Relaxed structures from a DFT study of Ru on W's site beside an adatom of H in free-standing monolayer 2H-WS2

They can include metastable forms and reference structures, such as a clean host or a free molecule. Learned potentials proposed many of the starting structures, and made any amorphous part.

A slab (HRuS72W35, charge +1), relaxed in rev-vdW-DF2:
109
Lattice="19.0394 0 0 -9.5197 16.4886 0 0 0 19" pbc="T T F"
S 3.179 1.836 7.322
S 6.358 1.835 7.344
S -0.016 1.884 7.312
S 1.587 4.605 7.334
S 4.768 4.589 7.344
S -7.897 15.533 7.312
S -4.739 15.56 7.334
S 9.531 1.835 7.367
S 12.705 1.832 7.391
S 15.864 1.792 7.423
S -1.598 4.583 7.368
S 7.942 4.585 7.361
S 11.111 4.58 7.378
S 14.279 4.568 7.388
S -3.179 7.326 7.373
S -0.003 7.337 7.358
S 3.178 7.338 7.357
S 6.355 7.336 7.367
S 9.522 7.333 7.378
S 12.69 7.326 7.38
S -4.765 10.072 7.373
S -1.587 10.076 7.366
S 1.592 10.083 7.367
S 4.768 10.086 7.378
S 7.939 10.087 7.391
S 11.096 10.082 7.388
S -6.35 12.813 7.368
S -3.167 12.818 7.358
S 0.008 12.826 7.367
S 3.186 12.832 7.388
S 6.362 12.844 7.428
S 9.484 12.843 7.423
S -1.576 15.572 7.357
S 1.599 15.575 7.379
S 4.785 15.576 7.428
S 7.945 15.58 7.496
Ru 0.115 0.066 8.776
W 6.347 0.003 8.921
W 9.519 0.003 8.942
W 4.76 2.748 8.909
W 7.934 2.749 8.933
W -1.579 2.753 8.95
W 1.579 2.76 8.889
W 0.004 5.501 8.928
W 3.176 5.495 8.921
W 6.348 5.496 8.933
W 9.52 5.497 8.948
W -1.587 8.244 8.942
W 1.588 8.244 8.936
W 4.762 8.242 8.942
W -3.173 10.992 8.942
W 0.001 10.993 8.942
W -7.925 13.744 8.949
W -4.754 13.741 8.928
W -1.586 13.742 8.936
W -6.34 16.476 8.889
W 12.686 0.006 8.97
W 11.107 2.75 8.956
W 14.283 2.745 8.978
W -3.175 5.497 8.953
W 12.693 5.495 8.958
W -4.761 8.244 8.953
W 7.935 8.244 8.955
W 11.105 8.245 8.958
W -6.347 10.99 8.953
W 3.173 10.992 8.954
W 6.348 10.983 8.97
W 9.519 10.997 8.978
W 1.586 13.741 8.954
W 4.752 13.736 8.991
W 7.918 13.753 9.049
W 6.35 16.469 9.049
S 0.006 1.775 10.433
S -7.979 15.606 10.433
S 3.161 1.825 10.465
S 6.336 1.834 10.497
S 9.509 1.834 10.52
S 12.683 1.839 10.546
S -1.572 4.591 10.517
S 1.589 4.568 10.492
S 4.756 4.57 10.497
S 7.927 4.577 10.514
S 11.101 4.582 10.53
S 14.282 4.589 10.539
S -3.168 7.332 10.526
S 0.004 7.326 10.512
S 3.171 7.318 10.508
S 6.342 7.318 10.52
S 9.519 7.323 10.53
S 12.694 7.329 10.532
S -4.754 10.079 10.526
S -1.586 10.077 10.517
S 1.582 10.069 10.519
S 4.75 10.06 10.531
S 7.934 10.064 10.546
S 11.115 10.074 10.539
S -6.33 12.832 10.517
S -3.173 12.829 10.512
S -0.009 12.824 10.519
S 3.153 12.813 10.544
S -4.769 15.581 10.492
S -1.597 15.576 10.508
S 1.567 15.572 10.531
S 15.883 1.857 10.564
S 6.319 12.782 10.566
S 9.549 12.826 10.564
S 4.709 15.57 10.567
S 7.801 15.496 10.829
H 6.861 14.954 11.688

A slab (HRuS72W35, net moment 1 μB), relaxed in rev-vdW-DF2:
109
Lattice="19.0394 0 0 -9.5197 16.4886 0 0 0 19" pbc="T T F"
S -0.006 1.974 7.295
S 3.175 1.833 7.368
S 6.354 1.828 7.39
S 9.533 1.828 7.411
S 12.714 1.824 7.433
S -1.599 4.607 7.4
S 1.596 4.641 7.361
S 4.768 4.588 7.383
S 7.943 4.576 7.403
S 11.117 4.571 7.418
S 14.286 4.564 7.423
S -3.18 7.336 7.411
S 6.353 7.33 7.406
S 9.525 7.322 7.419
S 12.695 7.32 7.421
S -0.004 7.357 7.392
S 3.179 7.351 7.393
S -4.767 10.076 7.417
S -1.591 10.087 7.408
S 1.59 10.093 7.407
S 4.765 10.084 7.418
S 7.933 10.069 7.432
S 11.1 10.068 7.43
S -6.359 12.814 7.413
S -3.177 12.824 7.407
S 0.005 12.832 7.412
S 3.188 12.834 7.433
S -7.93 15.535 7.379
S -4.759 15.563 7.389
S -1.582 15.572 7.405
S 1.603 15.573 7.423
S 15.88 1.783 7.455
S 6.359 12.828 7.46
S 9.487 12.806 7.464
S 4.8 15.569 7.468
S 8.013 15.574 7.599
Ru 0.162 0.232 8.809
W 1.577 2.803 8.917
W -6.363 16.472 8.944
W 6.339 0 8.97
W 9.52 -0.001 8.987
W 4.756 2.75 8.95
W 7.934 2.743 8.976
W 11.114 2.742 8.996
W 14.298 2.741 9.012
W -1.558 2.77 8.969
W -3.174 5.506 8.988
W 0.007 5.524 8.959
W 3.181 5.512 8.957
W 6.347 5.491 8.972
W 9.524 5.487 8.988
W 12.7 5.487 8.996
W -4.76 8.245 8.993
W 4.761 8.243 8.981
W 7.933 8.23 8.995
W 11.11 8.232 8.999
W -1.587 8.255 8.981
W 1.587 8.255 8.973
W -3.177 10.996 8.986
W -0.002 10.999 8.984
W 3.173 10.992 8.995
W 6.341 10.976 9.012
W 9.517 10.968 9.021
W 12.691 10.99 8.998
W -4.766 13.742 8.979
W -1.59 13.743 8.982
W 1.586 13.741 8.997
W 4.761 13.73 9.033
W 11.092 13.699 9.003
W 3.178 16.486 9.012
W 7.919 13.677 9.093
W 6.365 16.46 9.08
S 3.15 1.837 10.502
S 6.331 1.833 10.539
S 0.03 1.851 10.49
S -1.567 4.601 10.544
S 1.593 4.599 10.527
S 4.753 4.572 10.535
S 0.004 7.339 10.549
S 3.171 7.328 10.547
S -8.004 15.588 10.49
S -4.786 15.584 10.541
S 9.513 1.83 10.561
S 12.698 1.835 10.582
S 15.908 1.85 10.588
S 7.928 4.571 10.553
S 11.108 4.574 10.569
S 14.292 4.582 10.575
S -3.166 7.336 10.564
S 6.34 7.311 10.558
S 9.521 7.312 10.57
S 12.7 7.319 10.571
S 7.927 10.044 10.587
S -4.757 10.078 10.569
S -1.588 10.083 10.559
S 1.58 10.075 10.56
S 4.747 10.055 10.572
S 11.118 10.055 10.582
S -6.338 12.827 10.572
S -3.179 12.832 10.557
S -0.009 12.827 10.564
S 3.156 12.813 10.585
S 6.309 12.762 10.623
S 9.545 12.779 10.616
S -1.6 15.577 10.554
S 1.575 15.572 10.573
S 4.73 15.568 10.607
S 7.852 15.483 10.83
H 6.921 14.952 11.705

A slab (HRuS72W35, charge -1), relaxed in rev-vdW-DF2:
109
Lattice="19.0394 0 0 -9.5197 16.4886 0 0 0 19" pbc="T T F"
S -0.006 2.06 7.269
S 3.167 1.83 7.403
S 6.348 1.819 7.431
S -1.601 4.635 7.427
S 4.768 4.585 7.412
S 7.945 4.565 7.441
S 1.603 4.683 7.376
S -3.18 7.348 7.445
S 6.352 7.322 7.44
S -0.005 7.382 7.418
S 3.182 7.369 7.42
S -1.593 10.102 7.446
S 1.589 10.108 7.443
S -6.363 12.807 7.446
S -7.973 15.528 7.447
S -4.783 15.564 7.438
S 9.536 1.819 7.454
S 12.727 1.815 7.477
S 15.9 1.77 7.493
S 11.123 4.559 7.458
S 14.294 4.557 7.459
S 9.528 7.307 7.456
S 12.701 7.31 7.459
S 7.927 10.048 7.469
S 11.105 10.048 7.471
S -4.769 10.078 7.457
S 4.764 10.087 7.453
S -3.187 12.831 7.455
S 0.003 12.84 7.455
S 3.195 12.838 7.477
S 6.367 12.819 7.499
S 9.487 12.757 7.5
S -1.589 15.572 7.451
S 1.61 15.572 7.469
S 4.822 15.563 7.515
S 8.095 15.576 7.716
Ru 0.22 0.387 8.848
W 1.568 2.852 8.928
W 4.748 2.75 8.982
W 7.932 2.734 9.015
W 11.121 2.732 9.037
W 14.317 2.736 9.048
W -1.533 2.793 8.985
W -3.173 5.518 9.021
W 3.185 5.532 8.981
W 6.346 5.483 9.004
W 9.527 5.475 9.025
W 12.708 5.477 9.033
W 0.012 5.551 8.981
W -4.757 8.245 9.031
W 4.761 8.246 9.014
W 7.932 8.213 9.031
W 11.115 8.214 9.036
W -1.588 8.268 9.015
W 1.588 8.269 9.004
W -3.18 10.999 9.028
W -0.003 11.008 9.024
W 3.174 10.994 9.034
W 12.693 10.988 9.04
W 11.071 13.635 9.046
W -4.783 13.743 9.025
W -1.594 13.745 9.027
W 1.589 13.741 9.041
W -6.394 16.463 8.989
W -3.193 16.485 9.014
W 0.002 16.483 9.031
W 9.514 10.933 9.061
W 6.335 10.967 9.052
W 7.938 13.618 9.141
W 4.774 13.723 9.079
W 6.391 16.448 9.12
W 3.192 16.479 9.056
S 3.131 1.849 10.528
S 0.053 1.931 10.544
S 1.599 4.633 10.549
S -8.081 15.572 10.502
S 6.319 1.833 10.576
S 9.516 1.825 10.601
S 12.715 1.83 10.619
S 15.941 1.847 10.614
S -1.559 4.619 10.566
S 4.747 4.574 10.563
S 7.925 4.563 10.588
S 11.114 4.564 10.606
S 14.305 4.577 10.61
S -3.162 7.343 10.6
S 3.171 7.338 10.578
S 6.335 7.301 10.591
S 9.522 7.297 10.606
S 12.707 7.308 10.608
S 0.006 7.354 10.58
S 7.918 10.019 10.626
S 11.123 10.031 10.62
S -4.757 10.076 10.609
S -1.588 10.09 10.598
S 1.58 10.081 10.597
S 4.744 10.05 10.611
S -6.346 12.818 10.625
S -3.188 12.835 10.598
S -0.01 12.83 10.606
S 3.161 12.813 10.626
S -4.812 15.587 10.585
S -1.607 15.577 10.597
S 1.582 15.571 10.616
S 6.311 12.741 10.676
S 9.548 12.721 10.668
S 4.753 15.564 10.651
S 7.9 15.459 10.845
H 6.973 14.946 11.731
